Relaxed structures from a DFT study of HCHO adsorbed on Ru(0001) precovered with 5.9 C2H5 per nm²

They can include metastable forms and reference structures, such as a clean host or a free molecule. Learned potentials proposed many of the starting structures, and made any amorphous part.

A slab (C13H32ORu64), relaxed in rev-vdW-DF2 with the first 32 atoms held:
110
Lattice="10.8425 0 0 -5.4212 9.3898 0 0 0 25" pbc="T T F"
Ru 0 1.565 6
Ru 2.711 1.565 6
Ru 5.421 1.565 6
Ru 8.132 1.565 6
Ru -1.355 3.912 6
Ru 1.355 3.912 6
Ru 4.066 3.912 6
Ru 6.777 3.912 6
Ru -2.711 6.26 6
Ru 0 6.26 6
Ru 2.711 6.26 6
Ru 5.421 6.26 6
Ru -4.066 8.607 6
Ru -1.355 8.607 6
Ru 1.355 8.607 6
Ru 4.066 8.607 6
Ru 1.355 0.783 8.138
Ru 4.066 0.783 8.138
Ru 6.777 0.783 8.138
Ru 9.487 0.783 8.138
Ru 0 3.13 8.138
Ru 2.711 3.13 8.138
Ru 5.421 3.13 8.138
Ru 8.132 3.13 8.138
Ru -1.355 5.477 8.138
Ru 1.355 5.477 8.138
Ru 4.066 5.477 8.138
Ru 6.777 5.477 8.138
Ru -2.711 7.825 8.138
Ru 0 7.825 8.138
Ru 2.711 7.825 8.138
Ru 5.421 7.825 8.138
Ru 5.428 1.58 10.249
Ru 1.355 3.913 10.249
Ru 0.021 6.258 10.235
Ru 0.024 1.574 10.269
Ru 2.704 1.554 10.251
Ru 8.124 1.554 10.261
Ru -1.336 3.908 10.264
Ru 4.085 3.904 10.254
Ru 6.759 3.928 10.268
Ru -2.728 6.241 10.258
Ru 2.694 6.265 10.276
Ru 5.432 6.26 10.297
Ru -4.07 8.61 10.283
Ru -1.34 8.599 10.256
Ru 1.371 8.59 10.253
Ru 4.059 8.591 10.296
Ru 4.069 0.784 12.298
Ru 6.742 0.769 12.314
Ru 9.488 0.8 12.294
Ru 2.67 3.092 12.317
Ru 8.14 3.137 12.293
Ru -1.317 5.486 12.302
Ru 4.042 5.467 12.329
Ru -0.034 7.742 12.346
Ru -2.685 7.807 12.303
Ru 5.442 7.828 12.347
Ru 1.349 0.733 12.368
Ru -0.085 3.107 12.367
Ru 5.424 3.055 12.376
Ru 1.411 5.444 12.393
Ru 6.756 5.466 12.402
Ru 2.714 7.863 12.423
C 5.378 1.637 14.049
H 6.235 0.845 14.142
H 4.432 0.943 14.122
C -1.323 2.58 14.088
C 2.554 4.787 14.142
C -1.182 7.059 14.064
H 8.424 2.941 14.197
H 3.667 5.189 14.209
H -1.426 5.928 14.169
H -2.244 7.508 14.169
H 9.374 1.473 14.263
O 2.532 3.441 14.319
C 0.996 0.165 14.406
H -4.785 8.492 14.454
C 6.694 5.221 14.566
C 2.857 7.883 14.594
H 0.134 0.756 14.722
H 5.903 4.468 14.67
H 7.641 4.707 14.803
H 3.669 7.17 14.804
H 1.913 7.348 14.755
H 2.056 5.36 14.953
H 0.457 2.933 15.327
C -0.623 3.14 15.34
H -2.427 9.178 15.268
H 7.697 0.473 15.4
H -0.744 4.232 15.385
C -0.536 7.365 15.427
C 2.089 0.38 15.452
H 2.383 1.439 15.474
C 5.36 2.235 15.466
H 5.479 6.791 15.503
H -0.165 8.399 15.484
H 4.533 2.954 15.561
C 6.454 6.296 15.618
H 0.317 6.694 15.6
H -3.617 7.079 15.628
C 2.948 9.017 15.609
H 9.39 0.025 15.7
H 6.31 2.742 15.687
H 5.212 1.447 16.227
H -1.057 2.711 16.262
H -1.251 7.211 16.254
H 1.718 0.11 16.46
H 6.458 5.835 16.625
H 2.675 8.636 16.613

A slab (C13H32ORu64), relaxed in rev-vdW-DF2 with the first 32 atoms held:
110
Lattice="10.8425 0 0 -5.4212 9.3898 0 0 0 25" pbc="T T F"
Ru 0 1.565 6
Ru 2.711 1.565 6
Ru 5.421 1.565 6
Ru 8.132 1.565 6
Ru -1.355 3.912 6
Ru 1.355 3.912 6
Ru 4.066 3.912 6
Ru 6.777 3.912 6
Ru -2.711 6.26 6
Ru 0 6.26 6
Ru 2.711 6.26 6
Ru 5.421 6.26 6
Ru -4.066 8.607 6
Ru -1.355 8.607 6
Ru 1.355 8.607 6
Ru 4.066 8.607 6
Ru 1.355 0.783 8.138
Ru 4.066 0.783 8.138
Ru 6.777 0.783 8.138
Ru 9.487 0.783 8.138
Ru 0 3.13 8.138
Ru 2.711 3.13 8.138
Ru 5.421 3.13 8.138
Ru 8.132 3.13 8.138
Ru -1.355 5.477 8.138
Ru 1.355 5.477 8.138
Ru 4.066 5.477 8.138
Ru 6.777 5.477 8.138
Ru -2.711 7.825 8.138
Ru 0 7.825 8.138
Ru 2.711 7.825 8.138
Ru 5.421 7.825 8.138
Ru -1.342 3.918 10.23
Ru -0.004 6.235 10.248
Ru -2.69 6.256 10.246
Ru -0.01 1.573 10.277
Ru 2.726 1.559 10.272
Ru 5.411 1.561 10.27
Ru 8.137 1.573 10.258
Ru 1.351 3.899 10.275
Ru 4.08 3.896 10.25
Ru 6.777 3.901 10.255
Ru 2.727 6.269 10.26
Ru 5.418 6.269 10.268
Ru -4.067 8.603 10.299
Ru -1.364 8.623 10.288
Ru 1.366 8.604 10.261
Ru 4.084 8.6 10.257
Ru 1.34 0.804 12.326
Ru 6.815 0.798 12.318
Ru 9.408 0.763 12.33
Ru 2.744 3.132 12.308
Ru 8.123 3.13 12.337
Ru 1.347 5.468 12.307
Ru 4.085 5.459 12.318
Ru 6.799 5.484 12.312
Ru -2.708 7.797 12.335
Ru 0.009 7.806 12.288
Ru 4.087 0.749 12.418
Ru 0.02 3.099 12.376
Ru 5.383 3.16 12.37
Ru -1.401 5.476 12.358
Ru 2.642 7.745 12.355
Ru 5.394 7.845 12.405
O 8.062 0.939 14.063
C 4.288 3.903 14.088
C -2.542 6.15 14.058
C 1.465 7.046 14.059
H 0.377 7.415 14.138
H 3.268 3.396 14.22
H 3.99 5.036 14.15
H 7.221 5.733 14.18
H 1.298 5.896 14.178
H -2.733 7.294 14.189
H 1.358 1.528 14.251
C 0.491 2.267 14.306
C 8.017 2.329 14.308
C 4.393 0.363 14.561
H -0.358 1.647 14.631
C 5.297 8.274 14.554
H -0.825 8.677 14.672
H 4.312 8.742 14.694
H -4.806 9.064 14.734
H 5.348 0.863 14.793
H 7.084 2.594 14.823
H 8.887 2.657 14.9
H 1.694 3.874 15.247
C -1.884 5.763 15.392
H -0.836 6.092 15.43
C 2.035 7.453 15.426
H 2.438 0.099 15.507
C 0.833 3.223 15.455
C 4.97 3.712 15.452
H 5.911 4.277 15.493
H -1.903 4.673 15.514
H 4.905 6.302 15.452
H 2.201 8.539 15.459
C 3.346 0.712 15.614
H 3.039 1.765 15.595
H 5.194 2.655 15.638
H 2.989 6.948 15.615
C 5.495 7.209 15.627
H -0.02 3.882 15.659
H 6.543 6.902 15.73
H 1.34 7.181 16.241
H 4.326 4.066 16.279
H -2.408 6.211 16.256
H 1.046 2.663 16.384
H 3.749 0.516 16.627
H 5.191 7.611 16.612

A slab (C13H32ORu64), relaxed in rev-vdW-DF2 with the first 32 atoms held:
110
Lattice="10.8425 0 0 -5.4212 9.3898 0 0 0 25" pbc="T T F"
Ru 0 1.565 6
Ru 2.711 1.565 6
Ru 5.421 1.565 6
Ru 8.132 1.565 6
Ru -1.355 3.912 6
Ru 1.355 3.912 6
Ru 4.066 3.912 6
Ru 6.777 3.912 6
Ru -2.711 6.26 6
Ru 0 6.26 6
Ru 2.711 6.26 6
Ru 5.421 6.26 6
Ru -4.066 8.607 6
Ru -1.355 8.607 6
Ru 1.355 8.607 6
Ru 4.066 8.607 6
Ru 1.355 0.783 8.138
Ru 4.066 0.783 8.138
Ru 6.777 0.783 8.138
Ru 9.487 0.783 8.138
Ru 0 3.13 8.138
Ru 2.711 3.13 8.138
Ru 5.421 3.13 8.138
Ru 8.132 3.13 8.138
Ru -1.355 5.477 8.138
Ru 1.355 5.477 8.138
Ru 4.066 5.477 8.138
Ru 6.777 5.477 8.138
Ru -2.711 7.825 8.138
Ru 0 7.825 8.138
Ru 2.711 7.825 8.138
Ru 5.421 7.825 8.138
Ru -1.343 3.918 10.23
Ru -0.004 6.235 10.248
Ru -2.69 6.256 10.246
Ru -0.01 1.573 10.277
Ru 2.725 1.559 10.272
Ru 5.41 1.561 10.27
Ru 8.137 1.572 10.257
Ru 1.35 3.899 10.275
Ru 4.079 3.896 10.25
Ru 6.776 3.901 10.255
Ru 2.727 6.269 10.26
Ru 5.417 6.269 10.268
Ru -4.067 8.603 10.299
Ru -1.364 8.623 10.287
Ru 1.366 8.604 10.261
Ru 4.083 8.599 10.257
Ru 1.34 0.804 12.327
Ru 6.815 0.798 12.318
Ru 9.408 0.764 12.33
Ru 2.744 3.131 12.308
Ru 8.122 3.13 12.336
Ru 1.347 5.467 12.307
Ru 4.084 5.458 12.318
Ru 6.799 5.484 12.312
Ru -2.708 7.796 12.334
Ru 0.009 7.805 12.287
Ru 4.086 0.749 12.418
Ru 0.019 3.098 12.377
Ru 5.383 3.159 12.37
Ru -1.401 5.475 12.359
Ru 2.641 7.745 12.355
Ru 5.394 7.844 12.405
O 8.062 0.94 14.064
C 4.284 3.9 14.087
C -2.541 6.152 14.059
C 1.463 7.047 14.06
H 0.372 7.411 14.135
H 3.263 3.394 14.218
H 3.987 5.033 14.15
H 7.225 5.732 14.181
H 1.299 5.897 14.18
H -2.734 7.295 14.187
H 1.355 1.52 14.25
C 0.486 2.259 14.305
C 8.016 2.33 14.307
C 4.39 0.361 14.562
H -0.362 1.638 14.629
C 5.296 8.266 14.556
H -0.825 8.676 14.672
H 4.315 8.742 14.695
H -4.801 9.051 14.738
H 5.345 0.863 14.794
H 7.082 2.595 14.823
H 8.885 2.66 14.899
H 1.688 3.864 15.25
C -1.881 5.77 15.394
H -0.832 6.094 15.428
H 4.888 6.297 15.449
C 2.027 7.46 15.426
H 2.435 0.094 15.507
C 0.827 3.213 15.456
C 4.965 3.706 15.452
H 5.905 4.273 15.496
H -1.905 4.68 15.523
H 2.197 8.546 15.454
C 3.342 0.708 15.614
H 3.034 1.761 15.595
H 5.19 2.649 15.635
H 2.978 6.953 15.624
C 5.484 7.199 15.627
H -0.026 3.873 15.659
H 6.529 6.883 15.731
H 1.327 7.195 16.239
H 4.319 4.057 16.278
H -2.401 6.226 16.257
H 1.038 2.652 16.385
H 3.745 0.513 16.627
H 5.181 7.601 16.613

A slab (C13H32ORu64), relaxed in rev-vdW-DF2 with the first 32 atoms held:
110
Lattice="10.8425 0 0 -5.4212 9.3898 0 0 0 25" pbc="T T F"
Ru 0 1.565 6
Ru 2.711 1.565 6
Ru 5.421 1.565 6
Ru 8.132 1.565 6
Ru -1.355 3.912 6
Ru 1.355 3.912 6
Ru 4.066 3.912 6
Ru 6.777 3.912 6
Ru -2.711 6.26 6
Ru 0 6.26 6
Ru 2.711 6.26 6
Ru 5.421 6.26 6
Ru -4.066 8.607 6
Ru -1.355 8.607 6
Ru 1.355 8.607 6
Ru 4.066 8.607 6
Ru 1.355 0.783 8.138
Ru 4.066 0.783 8.138
Ru 6.777 0.783 8.138
Ru 9.487 0.783 8.138
Ru 0 3.13 8.138
Ru 2.711 3.13 8.138
Ru 5.421 3.13 8.138
Ru 8.132 3.13 8.138
Ru -1.355 5.477 8.138
Ru 1.355 5.477 8.138
Ru 4.066 5.477 8.138
Ru 6.777 5.477 8.138
Ru -2.711 7.825 8.138
Ru 0 7.825 8.138
Ru 2.711 7.825 8.138
Ru 5.421 7.825 8.138
Ru 5.424 1.579 10.247
Ru 1.35 3.91 10.244
Ru 0.024 1.575 10.269
Ru 2.701 1.562 10.256
Ru 8.12 1.554 10.259
Ru -1.339 3.906 10.263
Ru 4.083 3.91 10.264
Ru 6.759 3.928 10.267
Ru -2.729 6.242 10.258
Ru 0.017 6.259 10.255
Ru 2.704 6.265 10.281
Ru 5.426 6.256 10.29
Ru -4.069 8.612 10.285
Ru -1.34 8.599 10.261
Ru 1.369 8.592 10.251
Ru 4.057 8.588 10.294
Ru 4.062 0.786 12.3
Ru 6.74 0.768 12.312
Ru 9.48 0.799 12.29
Ru 2.674 3.099 12.341
Ru 8.137 3.136 12.292
Ru -1.338 5.484 12.306
Ru 4.032 5.46 12.34
Ru -0.04 7.745 12.347
Ru -2.687 7.807 12.302
Ru 5.437 7.828 12.347
Ru 1.339 0.728 12.371
Ru -0.091 3.097 12.361
Ru 5.425 3.056 12.376
Ru 1.378 5.463 12.361
Ru 6.734 5.463 12.402
Ru 2.712 7.849 12.424
C 5.384 1.638 14.045
H 6.235 0.835 14.125
H 4.427 0.957 14.123
C -1.323 2.555 14.082
C 2.6 4.643 14.133
C -1.189 7.058 14.067
H 9.349 1.448 14.25
H 8.432 2.935 14.197
H -1.431 5.927 14.184
H -2.245 7.507 14.18
C 0.936 0.066 14.372
O 2.592 3.316 14.367
H 1.615 5.163 14.402
H -4.78 8.365 14.386
H 3.428 5.206 14.626
C 6.58 5.197 14.564
C 2.944 7.786 14.589
H 0.034 0.586 14.703
H 5.697 4.547 14.665
H 3.889 7.239 14.745
H 7.45 4.551 14.769
H 2.138 7.072 14.805
H 0.466 2.858 15.319
C -0.609 3.089 15.337
H -2.482 9.15 15.253
C 2.003 0.298 15.444
H -0.711 4.183 15.394
C -0.509 7.388 15.406
H -0.181 8.436 15.45
H 7.465 0.223 15.451
H 2.247 1.368 15.502
C 5.395 2.216 15.471
H 0.38 6.758 15.549
H 4.559 2.917 15.597
H 5.586 6.843 15.634
H -3.487 6.956 15.649
C 2.869 8.907 15.621
H 9.22 0.101 15.676
H 6.341 2.737 15.672
C 6.513 6.251 15.663
H 5.281 1.415 16.224
H -1.047 2.66 16.258
H -1.188 7.206 16.258
H -3.789 9.368 16.437
H 2.718 8.476 16.63
H 6.535 5.752 16.651

A slab (C13H32ORu64), relaxed in rev-vdW-DF2 with the first 32 atoms held:
110
Lattice="10.8425 0 0 -5.4212 9.3898 0 0 0 25" pbc="T T F"
Ru 0 1.565 6
Ru 2.711 1.565 6
Ru 5.421 1.565 6
Ru 8.132 1.565 6
Ru -1.355 3.912 6
Ru 1.355 3.912 6
Ru 4.066 3.912 6
Ru 6.777 3.912 6
Ru -2.711 6.26 6
Ru 0 6.26 6
Ru 2.711 6.26 6
Ru 5.421 6.26 6
Ru -4.066 8.607 6
Ru -1.355 8.607 6
Ru 1.355 8.607 6
Ru 4.066 8.607 6
Ru 1.355 0.783 8.138
Ru 4.066 0.783 8.138
Ru 6.777 0.783 8.138
Ru 9.487 0.783 8.138
Ru 0 3.13 8.138
Ru 2.711 3.13 8.138
Ru 5.421 3.13 8.138
Ru 8.132 3.13 8.138
Ru -1.355 5.477 8.138
Ru 1.355 5.477 8.138
Ru 4.066 5.477 8.138
Ru 6.777 5.477 8.138
Ru -2.711 7.825 8.138
Ru 0 7.825 8.138
Ru 2.711 7.825 8.138
Ru 5.421 7.825 8.138
Ru 1.353 3.913 10.247
Ru 4.072 3.909 10.248
Ru 0.018 6.264 10.227
Ru 1.374 8.603 10.248
Ru 5.448 1.548 10.254
Ru 0.027 1.57 10.284
Ru 2.7 1.552 10.268
Ru 8.123 1.552 10.262
Ru -1.339 3.908 10.27
Ru 6.771 3.922 10.263
Ru -2.725 6.242 10.254
Ru 2.69 6.261 10.259
Ru 5.438 6.252 10.283
Ru -4.074 8.609 10.288
Ru -1.335 8.609 10.265
Ru 4.064 8.595 10.299
Ru 4.083 0.785 12.317
Ru 9.487 0.788 12.305
Ru 2.676 3.121 12.316
Ru 5.426 3.125 12.299
Ru 8.147 3.148 12.313
Ru -1.321 5.502 12.291
Ru 4.028 5.506 12.316
Ru -2.69 7.825 12.293
Ru 5.408 7.801 12.335
Ru 1.361 0.741 12.4
Ru 6.701 0.801 12.388
Ru -0.084 3.121 12.376
Ru 1.403 5.453 12.385
Ru 6.748 5.479 12.387
Ru -0.032 7.765 12.356
Ru 2.713 7.866 12.4
C 5.497 1.586 14.056
H 5.246 2.728 14.119
C 2.547 4.87 14.124
H -1.437 5.929 14.09
C -1.125 7.06 14.056
H 4.423 1.153 14.179
C -1.292 2.713 14.154
H 8.422 3.002 14.197
H 3.642 5.33 14.165
H -2.147 7.584 14.157
O 2.595 3.527 14.323
H 9.515 1.617 14.388
C 6.573 5.857 14.513
C 2.75 8.326 14.52
H 8.124 0.036 14.603
C 1.22 0.708 14.564
H 5.992 6.798 14.6
H 1.345 1.789 14.715
H 0.173 0.459 14.793
H -3.251 6.117 14.829
H 1.745 7.97 14.785
H 2.052 5.438 14.941
H 5.038 4.46 15.296
H 3.181 0.169 15.388
C -0.727 3.42 15.401
H 0.37 3.355 15.445
H -1 4.482 15.4
H 4.769 8.209 15.379
C 6.096 1.371 15.456
H 7.076 1.861 15.54
C 6.044 4.843 15.521
C -0.55 7.196 15.473
C 3.756 7.82 15.549
H 6.72 3.979 15.587
H 0.381 6.62 15.573
H 3.826 6.726 15.59
H -3.465 8.277 15.554
C -3.309 9.366 15.556
H 6.251 0.308 15.667
H -0.341 8.243 15.715
H 5.438 1.791 16.237
H -1.262 6.821 16.23
H -1.133 2.969 16.325
H 6 5.296 16.53
H 1.885 0.326 16.582
H 3.455 8.159 16.56

A slab (C13H32ORu64), relaxed in rev-vdW-DF2 with the first 32 atoms held:
110
Lattice="10.8425 0 0 -5.4212 9.3898 0 0 0 25" pbc="T T F"
Ru 0 1.565 6
Ru 2.711 1.565 6
Ru 5.421 1.565 6
Ru 8.132 1.565 6
Ru -1.355 3.912 6
Ru 1.355 3.912 6
Ru 4.066 3.912 6
Ru 6.777 3.912 6
Ru -2.711 6.26 6
Ru 0 6.26 6
Ru 2.711 6.26 6
Ru 5.421 6.26 6
Ru -4.066 8.607 6
Ru -1.355 8.607 6
Ru 1.355 8.607 6
Ru 4.066 8.607 6
Ru 1.355 0.783 8.138
Ru 4.066 0.783 8.138
Ru 6.777 0.783 8.138
Ru 9.487 0.783 8.138
Ru 0 3.13 8.138
Ru 2.711 3.13 8.138
Ru 5.421 3.13 8.138
Ru 8.132 3.13 8.138
Ru -1.355 5.477 8.138
Ru 1.355 5.477 8.138
Ru 4.066 5.477 8.138
Ru 6.777 5.477 8.138
Ru -2.711 7.825 8.138
Ru 0 7.825 8.138
Ru 2.711 7.825 8.138
Ru 5.421 7.825 8.138
Ru -1.34 3.902 10.246
Ru 6.766 3.912 10.227
Ru 5.431 6.249 10.239
Ru 2.711 6.261 10.246
Ru 0.029 1.565 10.271
Ru 2.705 1.561 10.287
Ru 5.427 1.58 10.281
Ru 8.129 1.575 10.252
Ru 1.345 3.906 10.253
Ru 4.092 3.914 10.272
Ru -2.705 6.252 10.259
Ru 0.003 6.279 10.28
Ru -4.063 8.629 10.266
Ru -1.34 8.607 10.294
Ru 1.358 8.581 10.273
Ru 4.069 8.589 10.26
Ru 4.099 0.815 12.332
Ru 6.792 0.765 12.299
Ru 9.483 0.765 12.281
Ru 2.648 3.198 12.325
Ru 8.106 3.151 12.305
Ru -1.355 5.456 12.316
Ru 1.376 5.456 12.337
Ru 6.745 5.541 12.341
Ru -2.723 7.811 12.308
Ru 5.426 7.793 12.324
Ru 1.366 0.805 12.406
Ru -0.094 3.147 12.371
Ru 5.389 3.1 12.393
Ru 4.038 5.49 12.356
Ru -0.022 7.819 12.414
Ru 2.73 7.905 12.375
C -1.342 3.818 14.044
H 9.081 0.713 14.117
H 8.373 3.473 14.129
O 2.142 4.479 14.088
C 6.739 6.836 14.07
C 2.848 9.263 14.079
H 7.325 0.501 14.222
H 4.431 1.129 14.223
H -1.469 4.973 14.15
H -3.187 7.524 14.19
H 5.872 7.597 14.207
C 4.708 2.247 14.265
C 3.336 5.196 14.34
C 1.237 1.023 14.574
H 3.757 2.708 14.578
C -0.287 7.984 14.577
H 0.197 0.704 14.749
H 1.252 2.118 14.683
H -1.282 8.411 14.759
H 0.422 8.784 14.837
H 4.045 4.584 14.919
H 3.116 6.134 14.869
H 6.685 1.964 15.227
H 0.742 6.141 15.244
C -0.825 3.442 15.443
H 7.495 5.275 15.41
C 6.706 6.04 15.385
C 3.07 8.593 15.445
C 5.68 2.345 15.451
H 5.741 5.531 15.493
C -0.09 6.803 15.523
H 4.048 8.089 15.469
H -0.859 2.353 15.585
H 0.214 3.775 15.571
H -0.996 6.183 15.574
C 2.095 0.433 15.69
H 3.135 0.78 15.669
H 5.798 3.397 15.748
H 2.294 7.849 15.658
H -3.307 8.725 15.702
H -1.439 3.907 16.235
H 5.294 1.795 16.329
H 6.844 6.699 16.262
H 3.053 9.338 16.261
H 0.095 7.163 16.554
H 1.679 0.748 16.667
